Relaxed structures from a DFT study of Ag on N's site in free-standing monolayer h-BN

They can include metastable forms and reference structures, such as a clean host or a free molecule. Learned potentials proposed many of the starting structures, and made any amorphous part.

A slab (AgB81N80, charge +1, net moment 1 μB), relaxed in HSE06:
162
Lattice="22.4557 0 0 -11.2278 19.4472 0 0 0 16" pbc="T T F"
Ag 0.005 1.444 13.934
B 1.273 2.175 15.78
B 21.185 2.174 15.78
B 11.228 19.421 15.783
B 4.995 0 15.949
B 17.461 0 15.945
N 2.472 1.433 15.873
N 17.477 1.441 15.938
N 19.985 1.433 15.867
B 3.745 2.165 15.927
B 16.218 2.163 15.947
B 18.711 2.165 15.913
N -1.228 3.584 15.872
N 1.229 3.584 15.878
N 3.735 3.597 15.94
N 16.223 3.601 15.944
N 18.721 3.596 15.918
B 0 4.337 15.903
B 2.5 4.321 15.934
B 14.969 4.323 15.949
B 17.462 4.323 15.938
B 19.956 4.321 15.917
N -2.49 5.752 15.943
N 0 5.758 15.946
N 14.972 5.761 15.947
N 17.468 5.758 15.944
B 13.722 6.483 15.95
B 16.216 6.483 15.946
B 18.711 6.481 15.949
N 13.723 7.922 15.949
N 16.219 7.921 15.947
B -4.992 8.642 15.949
B 14.969 8.643 15.947
N -4.991 10.082 15.948
N 14.97 10.083 15.946
B -6.239 10.803 15.947
N -6.24 12.245 15.947
N -3.744 12.244 15.949
B -7.487 12.964 15.949
B -4.991 12.964 15.948
N -4.993 14.406 15.949
B 11.228 15.122 15.949
B 13.721 15.125 15.949
N -8.739 16.576 15.941
N 11.228 16.576 15.926
B -7.483 17.282 15.944
B 9.983 17.283 15.921
B 12.473 17.283 15.918
N -7.489 18.729 15.936
N 7.489 18.729 15.936
N -9.986 18.752 15.872
N 9.986 18.752 15.871
B -8.719 19.44 15.897
B 8.719 19.439 15.895
B 7.487 0.001 15.961
B 9.981 0.001 15.959
B 12.475 0.001 15.957
B 14.969 0.001 15.956
N 4.979 1.441 15.952
N 7.48 1.442 15.967
N 9.979 1.442 15.962
N 12.477 1.442 15.956
N 14.975 1.442 15.953
B 6.238 2.163 15.966
B 8.733 2.162 15.967
B 11.228 2.162 15.96
B 13.723 2.162 15.954
N 6.233 3.601 15.972
N 8.731 3.602 15.971
N 11.228 3.602 15.961
N 13.725 3.602 15.952
B 4.994 4.323 15.967
B 7.487 4.323 15.976
B 9.981 4.323 15.967
B 12.475 4.323 15.956
N 2.49 5.752 15.966
N 4.987 5.758 15.981
N 7.484 5.761 15.981
N 9.98 5.762 15.968
N 12.476 5.762 15.955
B -1.25 6.486 15.953
B 1.25 6.486 15.965
B 3.744 6.481 15.982
B 6.24 6.483 15.986
B 8.734 6.483 15.976
B 11.228 6.483 15.961
N -3.741 7.918 15.953
N -1.248 7.918 15.964
N 1.248 7.918 15.978
N 3.741 7.918 15.99
N 6.237 7.921 15.99
N 8.733 7.922 15.978
N 11.228 7.923 15.961
B -2.497 8.644 15.959
B 0 8.644 15.972
B 2.497 8.644 15.986
B 4.992 8.642 15.992
B 7.487 8.643 15.985
B 9.981 8.643 15.969
B 12.475 8.643 15.954
N -2.496 10.081 15.957
N 0 10.08 15.971
N 2.496 10.081 15.985
N 4.991 10.082 15.991
N 7.486 10.083 15.985
N 9.981 10.084 15.969
N 12.475 10.084 15.954
B -3.744 10.803 15.951
B -1.248 10.804 15.962
B 1.248 10.804 15.976
B 3.744 10.803 15.987
B 6.239 10.803 15.988
B 8.734 10.803 15.977
B 11.228 10.803 15.962
B 13.722 10.803 15.95
N -1.248 12.243 15.958
N 1.248 12.243 15.97
N 3.744 12.244 15.981
N 6.24 12.245 15.984
N 8.734 12.246 15.976
N 11.228 12.246 15.961
N 13.722 12.246 15.951
B -2.496 12.964 15.952
B 0 12.964 15.961
B 2.496 12.964 15.973
B 4.991 12.964 15.981
B 7.487 12.964 15.979
B 9.981 12.963 15.967
B 12.475 12.963 15.955
N -7.489 14.409 15.951
N -2.496 14.405 15.95
N 0 14.405 15.957
N 2.497 14.406 15.967
N 4.993 14.406 15.976
N 7.489 14.409 15.975
N 9.982 14.41 15.962
N 12.474 14.41 15.952
B -6.238 15.124 15.951
B -3.743 15.125 15.95
B -1.248 15.126 15.953
B 1.248 15.126 15.96
B 3.743 15.125 15.969
B 6.238 15.124 15.973
B 8.735 15.125 15.964
N -6.242 16.568 15.951
N -3.745 16.568 15.953
N -1.248 16.567 15.953
N 1.249 16.567 15.957
N 3.745 16.568 15.964
N 6.242 16.568 15.965
N 8.739 16.575 15.95
B -4.989 17.286 15.954
B -2.495 17.287 15.955
B 0 17.287 15.955
B 2.495 17.287 15.96
B 4.99 17.286 15.963
B 7.483 17.282 15.952
N -4.994 18.729 15.957
N -2.497 18.729 15.958
N 0 18.728 15.956
N 2.497 18.729 15.957
N 4.994 18.729 15.957

A slab (AgB81N80), relaxed in HSE06:
162
Lattice="22.4557 0 0 -11.2278 19.4472 0 0 0 16" pbc="T T F"
Ag 0.127 1.517 6.715
B 1.36 2.227 8.341
N 2.507 1.461 8.75
N 1.271 3.602 8.751
B 3.756 2.176 8.883
N 3.763 3.613 8.864
B 2.514 4.326 8.885
B 2.46 0.056 9.03
N 4.992 1.454 9.01
B 6.242 2.17 9.025
N 6.251 3.61 8.997
B 0.031 4.264 9.032
B 5.006 4.331 8.953
B 7.497 4.329 9.038
N 2.508 5.757 9.014
N 5.004 5.769 9.001
N 7.498 5.77 9.049
B 3.753 6.482 9.03
B 6.25 6.489 9.041
B 4.973 0.017 9.076
B 7.475 0.006 9.095
B 9.972 0.001 9.105
N 7.486 1.447 9.066
N 9.981 1.442 9.096
N 12.475 1.439 9.137
B 8.736 2.165 9.075
B 11.23 2.162 9.118
N 8.743 3.607 9.068
N 11.237 3.603 9.125
B 9.991 4.326 9.101
N 0.017 5.715 9.125
N 9.993 5.768 9.113
B 1.254 6.459 9.081
B 8.745 6.49 9.092
N 1.251 7.903 9.121
N 3.749 7.92 9.074
N 6.247 7.929 9.075
N 8.744 7.931 9.117
B 2.496 8.631 9.103
B 4.996 8.643 9.084
B 7.494 8.65 9.108
N 2.492 10.073 9.118
N 4.992 10.083 9.106
N 7.492 10.09 9.134
B 1.242 10.791 9.141
B 3.739 10.796 9.114
B 6.24 10.805 9.128
N 1.239 12.233 9.135
N 3.736 12.237 9.122
N 6.236 12.245 9.147
B 2.485 12.955 9.126
B 4.983 12.958 9.138
N -0.013 14.398 9.138
N 2.482 14.396 9.125
N 4.979 14.397 9.149
B -1.261 15.122 9.15
B 1.234 15.118 9.127
B 3.729 15.116 9.139
N -1.262 16.564 9.131
N 1.233 16.56 9.122
N 3.726 16.557 9.147
B -2.509 17.289 9.135
B -0.013 17.283 9.12
B 2.48 17.279 9.135
N -5.006 18.74 9.114
N -2.506 18.73 9.109
N -0.01 18.725 9.114
N 2.482 18.721 9.143
N -7.518 18.765 9.122
B 1.238 19.444 9.129
B 22.332 0.176 9.232
N 14.97 1.434 9.187
N 17.467 1.425 9.222
N 19.966 1.399 9.219
B 21.299 1.965 9.232
B 16.222 2.149 9.217
B 18.727 2.133 9.233
B 13.725 2.157 9.17
N -1.163 3.462 9.216
N 13.733 3.599 9.187
N 16.235 3.589 9.239
B 12.486 4.322 9.164
B 14.986 4.314 9.224
N 12.488 5.764 9.182
N 14.986 5.755 9.244
B -1.225 6.438 9.211
B 11.241 6.487 9.158
B 13.738 6.481 9.224
N -1.237 7.888 9.221
N 11.239 7.929 9.18
N 13.735 7.924 9.243
B -2.483 8.617 9.25
B 0.003 8.621 9.172
B 12.487 8.65 9.224
B 9.991 8.652 9.161
N -2.494 10.064 9.239
N -0.003 10.065 9.171
N 9.988 10.094 9.188
N 12.482 10.093 9.246
B -1.25 10.789 9.2
B 8.739 10.813 9.172
B 11.234 10.817 9.229
N -3.75 12.24 9.242
N -1.256 12.233 9.184
N 8.736 12.255 9.195
N 11.23 12.262 9.249
B -2.504 12.96 9.204
B -0.01 12.955 9.152
B 7.483 12.968 9.179
B 9.981 12.982 9.231
N -5.007 14.416 9.238
N -2.509 14.403 9.183
N 7.479 14.408 9.195
N 9.978 14.426 9.245
B -6.255 15.149 9.248
B -3.757 15.131 9.197
B 6.225 15.117 9.177
B 8.725 15.135 9.223
N -6.263 16.593 9.218
N -3.76 16.573 9.167
N 6.219 16.554 9.189
N 8.72 16.575 9.225
B -7.512 17.328 9.209
B -5.008 17.3 9.168
B 4.972 17.276 9.173
B 7.463 17.272 9.212
B 9.963 17.312 9.235
N 4.97 18.716 9.186
N 7.45 18.707 9.221
N 9.947 18.752 9.219
N -10.059 18.87 9.216
B 3.729 19.44 9.171
B 6.214 19.434 9.21
B 8.685 19.42 9.227
N 18.746 3.566 9.263
B -2.429 4.231 9.254
B 17.493 4.297 9.263
N -2.456 5.692 9.256
N 17.489 5.737 9.278
B -3.708 6.437 9.275
B 16.239 6.468 9.271
N -3.724 7.888 9.276
N 16.232 7.911 9.282
B -4.973 8.624 9.283
B 14.983 8.642 9.272
N -4.986 10.072 9.281
N 14.975 10.087 9.283
B -6.234 10.806 9.285
B -3.741 10.794 9.257
B 13.728 10.816 9.273
N -6.245 12.254 9.281
N 13.72 12.262 9.284
B -7.493 12.989 9.284
B -4.998 12.971 9.256
B 12.473 12.99 9.274
N -7.506 14.439 9.277
N 12.465 14.438 9.281
B -8.755 15.178 9.276
B 11.221 15.162 9.267
N -8.774 16.635 9.256
N 11.213 16.612 9.265
B -10.026 17.389 9.255

A slab (AgB81N80, charge -1, net moment 1 μB), relaxed in HSE06:
162
Lattice="22.4557 0 0 -11.2278 19.4472 0 0 0 16" pbc="T T F"
Ag 0.245 1.584 6.614
B 1.271 2.175 8.465
N 2.485 1.456 8.87
N 1.256 3.586 8.871
B 3.727 2.166 8.98
N 3.753 3.607 8.95
B 2.492 4.306 8.981
N 17.476 1.425 9.133
N 19.984 1.399 9.131
N 4.981 1.452 9.125
B 6.228 2.165 9.148
N 6.243 3.606 9.115
B 4.99 4.322 9.056
N 2.501 5.748 9.128
N 4.997 5.764 9.117
N 6.219 16.555 9.121
N 8.724 16.582 9.141
B 4.976 17.278 9.133
B 7.468 17.28 9.098
N 4.971 18.716 9.117
N 7.452 18.707 9.06
N 9.956 18.767 9.135
B 6.224 19.435 9.093
B 8.698 19.427 9.086
B 4.964 0.017 9.212
B 2.449 0.058 9.166
N 7.48 1.446 9.211
N 9.978 1.441 9.244
N 12.475 1.438 9.231
N 14.973 1.433 9.185
B 16.235 2.146 9.187
B 18.753 2.127 9.173
B 8.729 2.163 9.221
B 11.229 2.16 9.241
B 13.73 2.155 9.222
N 8.738 3.605 9.21
N 11.235 3.602 9.247
B 0.027 4.253 9.167
B 7.487 4.324 9.169
B 9.986 4.323 9.235
N 7.493 5.767 9.184
N 9.99 5.766 9.246
B 1.25 6.451 9.216
B 3.742 6.472 9.151
B 6.241 6.483 9.171
B 8.739 6.486 9.227
N 3.744 7.916 9.216
N 6.243 7.925 9.214
N 8.741 7.929 9.249
B 4.99 8.639 9.226
B 7.489 8.647 9.24
B 6.237 10.805 9.249
N 6.235 12.246 9.24
B 4.983 12.96 9.236
B 7.484 12.974 9.232
N 4.978 14.398 9.204
N 7.48 14.411 9.196
B 3.73 15.118 9.212
B 6.227 15.121 9.17
B 8.728 15.148 9.197
N 3.726 16.557 9.181
B 2.482 17.28 9.208
B 9.971 17.338 9.179
N 2.483 18.72 9.197
B 1.239 19.443 9.227
B 3.734 19.44 9.163
B 7.469 0.006 9.251
B 9.97 0 9.259
B -0.128 0.238 9.324
B -1.104 1.931 9.322
N 13.735 3.597 9.25
N 16.239 3.586 9.251
N 18.751 3.561 9.296
B -2.413 4.215 9.349
B 12.487 4.319 9.26
B 14.993 4.309 9.27
B 17.506 4.288 9.3
N 0.016 5.715 9.266
N 17.491 5.733 9.349
N 12.488 5.762 9.283
N 14.988 5.753 9.31
B -1.223 6.432 9.346
B 11.239 6.485 9.274
B 13.74 6.478 9.308
B 16.244 6.463 9.341
N 1.249 7.901 9.273
N 11.238 7.928 9.292
N 13.734 7.923 9.33
B 0.003 8.617 9.328
B 2.492 8.627 9.256
B 12.486 8.649 9.318
B 9.988 8.651 9.277
N -0.003 10.066 9.34
N 2.491 10.072 9.284
N 4.99 10.081 9.251
N 7.489 10.09 9.255
N 9.986 10.094 9.289
N 12.481 10.094 9.332
B 1.242 10.789 9.312
B 3.737 10.795 9.266
B 8.737 10.816 9.268
B 11.233 10.821 9.313
N 1.239 12.233 9.31
N 3.735 12.237 9.263
N 8.735 12.257 9.26
N 11.229 12.264 9.317
B -0.01 12.955 9.328
B 2.486 12.955 9.277
B 9.981 12.99 9.279
B 12.472 12.997 9.346
N -0.013 14.398 9.314
N 2.482 14.396 9.257
N 9.978 14.431 9.261
B -1.261 15.122 9.325
B 1.235 15.118 9.274
B 11.219 15.177 9.307
N -3.76 16.573 9.335
N -1.262 16.564 9.306
N 1.233 16.559 9.254
N 11.212 16.619 9.303
B -7.517 17.333 9.344
B -5.012 17.302 9.323
B -2.511 17.289 9.306
B -0.013 17.283 9.272
N -5.008 18.739 9.267
N -2.507 18.73 9.277
N -0.01 18.724 9.256
N -7.518 18.765 9.263
N -1.158 3.457 9.36
N -2.454 5.688 9.372
B -3.701 6.428 9.371
N -3.724 7.886 9.385
N -1.238 7.888 9.365
N 16.232 7.909 9.363
B -4.971 8.621 9.379
B -2.482 8.613 9.381
B 14.985 8.64 9.353
N -4.986 10.071 9.386
N -2.494 10.064 9.382
N 14.975 10.086 9.366
B -6.234 10.806 9.38
B -3.74 10.793 9.385
B -1.25 10.788 9.362
B 13.727 10.818 9.355
N -3.75 12.24 9.383
N -1.256 12.234 9.357
N -6.246 12.254 9.386
N 13.718 12.264 9.366
B -7.495 12.993 9.38
B -4.999 12.972 9.384
B -2.504 12.96 9.366
N -7.508 14.44 9.385
N -5.007 14.416 9.38
N -2.509 14.403 9.355
N 12.463 14.442 9.354
B -3.758 15.132 9.359
B -8.759 15.188 9.373
B -6.257 15.152 9.379
N -8.776 16.639 9.373
N -6.263 16.592 9.362
B -10.032 17.411 9.352
N -10.06 18.877 9.361

A slab (AgB81N80, charge -2), relaxed in r2SCAN+rVV10:
162
Lattice="22.4948 0 0 -11.2474 19.4811 0 0 0 16" pbc="T T F"
N -1.159 3.471 6.847
B -2.423 4.233 6.833
N -2.456 5.703 6.813
N 17.524 5.747 6.812
N 15.016 5.766 6.846
B -3.709 6.446 6.8
B -1.223 6.449 6.848
B 16.273 6.478 6.816
N -3.727 7.903 6.785
N -1.236 7.904 6.827
N 13.761 7.939 6.833
N 16.263 7.926 6.794
B -4.978 8.639 6.782
B -2.484 8.632 6.798
B 15.013 8.657 6.804
N -4.992 10.091 6.774
N -2.495 10.083 6.795
N 12.506 10.113 6.834
N 15.004 10.106 6.79
B -6.242 10.827 6.778
B -3.744 10.814 6.783
B -1.249 10.809 6.824
B 13.755 10.838 6.805
N -6.253 12.277 6.774
N -3.754 12.263 6.787
N -1.255 12.257 6.829
N 11.252 12.286 6.847
N 13.746 12.286 6.795
B -7.504 13.015 6.782
B -5.004 12.996 6.783
B -2.505 12.984 6.813
B 12.497 13.018 6.817
N -5.012 14.443 6.794
N -2.51 14.43 6.828
N -7.517 14.466 6.785
N 12.489 14.467 6.813
B -8.769 15.211 6.8
B -6.264 15.178 6.797
B -3.761 15.159 6.823
N -6.27 16.623 6.825
N -8.786 16.667 6.813
B -10.043 17.431 6.834
B -7.524 17.362 6.847
N -10.07 18.906 6.847
B 7.489 0.007 6.946
B 9.992 0.002 6.93
B 12.491 -0.002 6.939
B 22.371 0.21 6.865
N 10 1.446 6.947
N 12.499 1.442 6.936
N 15 1.437 6.947
B 21.365 1.952 6.863
B 18.774 2.135 6.949
B 11.252 2.166 6.939
B 13.754 2.161 6.93
B 16.26 2.153 6.938
N 11.258 3.611 6.935
N 13.761 3.606 6.906
N 16.268 3.596 6.889
N 18.784 3.571 6.858
B 12.512 4.33 6.91
B 15.019 4.321 6.88
B 17.533 4.301 6.851
N 0.02 5.728 6.941
N 10.012 5.779 6.945
N 12.513 5.775 6.89
B 11.263 6.499 6.907
B 13.766 6.493 6.855
N 1.255 7.918 6.932
N 8.761 7.945 6.946
N 11.261 7.945 6.887
B 0.006 8.636 6.87
B 2.501 8.646 6.949
B 10.01 8.669 6.908
B 12.511 8.666 6.851
N 0.001 10.085 6.855
N 2.499 10.092 6.92
N 5.002 10.101 6.95
N 7.506 10.109 6.937
N 10.008 10.113 6.891
B 1.247 10.811 6.886
B 3.748 10.816 6.933
B 6.252 10.826 6.942
B 8.756 10.835 6.912
B 11.256 10.84 6.856
N 1.244 12.256 6.885
N 3.744 12.259 6.928
N 6.249 12.268 6.939
N 8.753 12.279 6.909
B -0.007 12.979 6.862
B 2.493 12.979 6.912
B 4.994 12.983 6.941
B 7.499 12.995 6.932
B 10.001 13.011 6.882
N -0.01 14.424 6.875
N 2.489 14.423 6.923
N 7.495 14.436 6.95
N 9.998 14.455 6.891
B -1.26 15.15 6.861
B 1.239 15.146 6.907
B 3.739 15.145 6.949
B 8.744 15.17 6.94
B 11.242 15.198 6.852
N -3.763 16.603 6.853
N -1.261 16.594 6.883
N 1.238 16.59 6.922
N 11.235 16.646 6.86
B -5.015 17.333 6.868
B -2.511 17.32 6.884
B -0.01 17.314 6.911
B 2.488 17.311 6.949
N -7.526 18.799 6.94
N -5.012 18.774 6.93
N -2.508 18.764 6.917
N -0.008 18.759 6.925
B 4.981 0.018 6.987
B 2.463 0.056 7.04
N 17.503 1.429 6.973
N 20.008 1.401 6.981
N 7.5 1.45 6.987
B 6.25 2.173 7.049
B 8.751 2.169 6.975
N 8.758 3.614 6.988
B 0.03 4.27 7.04
B 7.509 4.336 7.03
B 10.009 4.334 6.956
N 7.512 5.78 7.017
B 1.257 6.469 6.989
B 6.26 6.5 7.031
B 8.761 6.501 6.969
N 3.756 7.934 6.99
N 6.259 7.943 6.989
B 5.005 8.658 6.977
B 7.508 8.666 6.957
N 4.989 14.424 6.955
B 6.239 15.147 6.97
N 3.735 16.587 6.966
N 6.231 16.584 6.996
N 8.739 16.608 6.975
B 4.985 17.308 6.99
B 7.48 17.307 7.003
B 9.986 17.356 6.951
N 4.981 18.75 6.995
N 7.464 18.74 7.022
N 2.489 18.755 6.954
N 9.968 18.792 6.982
B 3.74 19.475 6.968
B 6.232 19.47 7.002
B 8.706 19.457 7.007
N 5 1.457 7.072
N 6.261 3.616 7.083
B 5.011 4.336 7.14
N 2.512 5.766 7.074
N 5.013 5.779 7.084
B 3.757 6.491 7.051
B 3.754 2.176 7.214
N 3.769 3.619 7.242
B 2.512 4.328 7.215
N 2.508 1.462 7.332
N 1.27 3.605 7.333
B 1.327 2.209 7.72
Ag -0.002 1.441 9.226

A slab (AgB81N80, charge -2), relaxed in HSE06:
162
Lattice="22.4557 0 0 -11.2278 19.4472 0 0 0 16" pbc="T T F"
Ag 0.155 1.523 6.663
B 1.317 2.199 8.382
N 2.498 1.459 8.792
N 1.266 3.593 8.785
B 3.743 2.171 8.911
N 3.76 3.61 8.878
B 2.505 4.316 8.901
N 6.248 3.609 9.027
B 5 4.327 8.969
N 2.506 5.753 9.031
N 5.002 5.767 9.011
B 3.749 6.477 9.042
B 4.97 0.018 9.137
B 2.457 0.057 9.083
N 7.485 1.447 9.126
N 4.988 1.454 9.053
B 6.237 2.168 9.067
B 8.734 2.165 9.133
N 8.742 3.607 9.115
B 0.031 4.259 9.076
B 7.494 4.327 9.07
B 9.99 4.326 9.145
N 7.498 5.769 9.072
N 9.993 5.768 9.149
B 1.253 6.455 9.113
B 6.247 6.487 9.054
B 8.744 6.489 9.116
N 3.748 7.919 9.088
N 6.247 7.928 9.083
N 8.744 7.931 9.131
B 2.495 8.63 9.129
B 4.994 8.642 9.092
B 7.494 8.65 9.113
N 2.493 10.073 9.148
N 4.993 10.083 9.112
N 7.492 10.091 9.129
B 3.74 10.796 9.129
B 6.24 10.806 9.121
N 3.737 12.237 9.134
N 6.237 12.246 9.127
B 4.985 12.96 9.126
B 7.485 12.972 9.145
N 4.98 14.398 9.124
N 7.482 14.411 9.14
B 3.731 15.118 9.133
B 6.228 15.12 9.123
N 3.728 16.558 9.132
N 6.221 16.556 9.115
N 8.724 16.58 9.144
B 4.976 17.278 9.122
B 7.467 17.277 9.121
N 4.973 18.717 9.132
N 7.453 18.708 9.118
B 6.221 19.436 9.136
B 8.692 19.424 9.135
B 7.474 0.007 9.167
B 9.973 0.001 9.175
N 9.981 1.443 9.161
N 12.477 1.439 9.178
N 14.973 1.434 9.183
N 17.473 1.426 9.17
N 19.975 1.4 9.162
B 16.231 2.148 9.2
B 18.741 2.131 9.194
B 11.231 2.162 9.17
B 13.729 2.157 9.193
N 11.237 3.604 9.173
N 13.736 3.599 9.216
N 16.239 3.589 9.247
B 12.489 4.321 9.203
B 14.991 4.312 9.247
N 0.019 5.715 9.171
N 12.49 5.764 9.219
B 11.242 6.487 9.191
N 1.252 7.903 9.157
N 11.24 7.93 9.205
B 0.005 8.619 9.221
B 9.992 8.653 9.175
B 12.488 8.65 9.249
N -0.001 10.066 9.227
N 9.989 10.095 9.189
B 1.244 10.791 9.185
B 8.74 10.815 9.162
B 11.235 10.82 9.234
N 1.24 12.234 9.183
N 8.737 12.257 9.17
N 11.231 12.264 9.246
B -0.008 12.956 9.214
B 2.487 12.956 9.154
B 9.983 12.987 9.208
N -0.011 14.398 9.204
N 2.484 14.397 9.15
N 9.98 14.43 9.209
B -1.259 15.123 9.227
B 1.236 15.119 9.172
B 8.729 15.142 9.163
N -1.26 16.565 9.211
N 1.235 16.56 9.167
B -5.008 17.302 9.246
B -2.508 17.29 9.218
B -0.012 17.284 9.184
B 2.483 17.28 9.15
B 9.968 17.325 9.174
N -5.006 18.741 9.189
N -2.505 18.731 9.19
N -0.009 18.725 9.177
N 2.484 18.722 9.157
N -7.516 18.766 9.186
N 9.953 18.76 9.151
B 1.24 19.445 9.17
B 3.733 19.441 9.155
B 22.332 0.206 9.257
B 21.325 1.95 9.263
N -1.157 3.46 9.272
N 18.751 3.564 9.277
B -2.419 4.224 9.292
B 17.502 4.294 9.283
N -2.452 5.691 9.308
N 17.492 5.736 9.316
N 14.989 5.755 9.278
B -3.702 6.433 9.322
B -1.221 6.435 9.263
B 13.741 6.481 9.259
B 16.244 6.466 9.308
N -3.722 7.888 9.331
N -1.235 7.888 9.276
N 13.736 7.924 9.277
N 16.234 7.911 9.325
B -4.97 8.623 9.334
B -2.48 8.615 9.308
B 14.986 8.642 9.309
N -4.984 10.073 9.337
N -2.492 10.065 9.304
N 12.483 10.095 9.264
N 14.977 10.087 9.321
B -6.232 10.807 9.333
B -3.738 10.794 9.321
B -1.248 10.789 9.264
B 13.729 10.818 9.301
N -3.748 12.241 9.313
N -1.254 12.234 9.255
N -6.244 12.255 9.336
N 13.721 12.264 9.312
B -7.492 12.992 9.328
B -4.996 12.973 9.323
B -2.502 12.961 9.279
B 12.474 12.995 9.286
N -7.505 14.44 9.328
N -5.005 14.417 9.313
N -2.507 14.404 9.265
N 12.466 14.441 9.295
B -3.756 15.132 9.279
B -8.756 15.184 9.313
B -6.254 15.152 9.315
B 11.222 15.17 9.256
N -8.773 16.638 9.305
N -6.261 16.594 9.291
N -3.758 16.574 9.253
N 11.214 16.616 9.256
B -7.513 17.332 9.273
B -10.027 17.4 9.284
N -10.058 18.874 9.271

A slab (AgB81N80, charge +2), relaxed in HSE06:
162
Lattice="22.4557 0 0 -11.2278 19.4472 0 0 0 16" pbc="T T F"
Ag 0.011 1.434 6.9
B 1.405 2.251 8.496
B 21.053 2.251 8.477
B 11.229 19.265 8.497
N 2.511 1.434 8.637
N 19.946 1.434 8.607
N -1.249 3.618 8.611
N 1.251 3.617 8.63
N -9.967 18.716 8.64
N 9.968 18.716 8.628
B 18.666 2.177 8.749
B 0.001 4.362 8.673
B -8.697 19.427 8.691
B 8.698 19.426 8.667
B 17.446 -0.001 8.839
N 17.458 1.442 8.825
B 3.79 2.177 8.792
N 3.749 3.605 8.832
N 18.706 3.605 8.785
B 2.532 4.354 8.791
B 19.924 4.355 8.756
N -2.5 5.768 8.84
N 0 5.764 8.798
N 11.228 16.559 8.84
B 9.971 17.238 8.792
B 12.485 17.238 8.8
N -7.484 18.726 8.816
N 7.484 18.726 8.786
B 5.01 -0.001 8.877
B 14.961 0.002 8.942
N 4.998 1.442 8.872
N 14.967 1.443 8.939
B 6.258 2.168 8.946
B 16.198 2.168 8.896
N 16.213 3.604 8.914
B 5.012 4.334 8.934
B 17.443 4.335 8.88
N 2.5 5.768 8.876
N 17.461 5.765 8.924
B -1.256 6.5 8.856
B 1.256 6.5 8.874
B 18.697 6.496 8.914
N -1.249 7.922 8.929
N 1.249 7.921 8.946
B 11.228 15.101 8.946
N -8.73 16.559 8.884
N 6.239 16.566 8.933
N 8.731 16.559 8.873
B -7.474 17.27 8.884
B 4.984 17.283 8.942
B 7.475 17.27 8.865
N -4.99 18.729 8.941
N 4.99 18.729 8.907
B 7.494 0.002 8.976
B 9.983 0.002 9.011
B 12.473 0.002 8.997
N 7.488 1.443 8.981
N 9.981 1.442 9.016
N 12.475 1.442 9
B 8.741 2.165 9.012
B 11.228 2.164 9.019
B 13.715 2.165 8.979
N 6.242 3.604 8.969
N 8.735 3.603 9.03
N 11.228 3.603 9.034
N 13.721 3.603 8.994
B 7.497 4.328 9.02
B 9.984 4.326 9.047
B 12.472 4.326 9.028
B 14.959 4.328 8.971
N 4.994 5.764 8.98
N 7.488 5.764 9.048
N 12.474 5.763 9.049
N 14.968 5.764 8.998
B 3.758 6.496 8.961
B 6.249 6.489 9.036
B 13.717 6.486 9.038
B 16.207 6.489 8.982
N -3.746 7.924 8.965
N 3.745 7.924 9.009
N 16.215 7.924 9.015
B -2.501 8.65 8.969
B 2.501 8.65 8.999
B 14.965 8.644 9.048
B 17.458 8.648 9.006
B 0 8.65 8.961
N -4.992 10.083 9.032
N -2.496 10.082 9.008
N 0 10.081 9.005
N 2.496 10.082 9.033
B -3.746 10.805 9.028
B -1.249 10.806 9.018
B 1.249 10.806 9.029
N -6.239 12.243 9.048
N -3.744 12.244 9.039
N -1.248 12.243 9.035
N 1.248 12.243 9.043
B -4.99 12.962 9.039
B -2.496 12.964 9.038
B 0 12.965 9.04
B 2.496 12.965 9.047
B 9.98 12.952 9.047
B 12.476 12.952 9.041
B 14.971 12.956 9.04
N -7.486 14.402 9.004
N -4.992 14.405 9.022
N -2.496 14.405 9.034
N 0 14.405 9.038
N 2.496 14.406 9.035
N 4.992 14.405 9.024
N 7.486 14.403 9.007
N 9.98 14.401 8.989
N 12.475 14.401 8.988
B -6.235 15.117 8.995
B -3.741 15.123 9.02
B -1.247 15.125 9.032
B 1.247 15.125 9.031
B 3.741 15.123 9.016
B 6.235 15.117 8.99
B 8.729 15.106 8.962
B 13.727 15.105 8.964
N -6.239 16.566 8.95
N -3.744 16.567 9.001
N -1.248 16.567 9.023
N 1.248 16.567 9.016
N 3.745 16.567 8.985
B -4.983 17.283 8.964
B -2.492 17.286 9.009
B 0 17.287 9.017
B 2.492 17.286 8.994
N -2.495 18.729 9.001
N 0 18.728 9.011
N 2.495 18.729 8.979
N 9.981 5.763 9.069
B 8.738 6.486 9.074
B 11.228 6.485 9.072
N 6.24 7.923 9.066
N 8.734 7.923 9.093
N 11.228 7.923 9.089
N 13.722 7.923 9.06
B 4.997 8.648 9.053
B 7.49 8.644 9.089
B 9.982 8.642 9.098
B 12.474 8.642 9.082
N 4.992 10.083 9.071
N 7.486 10.083 9.096
N 9.981 10.083 9.1
N 12.475 10.083 9.086
N 14.969 10.083 9.061
B 3.745 10.805 9.057
B 6.24 10.803 9.083
B 8.734 10.799 9.094
B 11.228 10.798 9.088
B 13.721 10.799 9.072
B 16.215 10.802 9.05
N 3.744 12.244 9.058
N 6.239 12.244 9.07
N 8.733 12.243 9.071
N 11.228 12.242 9.064
N 13.722 12.242 9.057
B 4.991 12.962 9.054
B 7.485 12.957 9.053
